Formula	Symmetry	Functional	Remark	Mixing energy relative to InAlMgO4 and ScAlMgO4 in the R3m structure [meV per atom]
Sc2InAl3Mg3O12	Cm	HSE06 hybrid DFT	doubtful: it includes the strain energy of another functional's geometry	9.186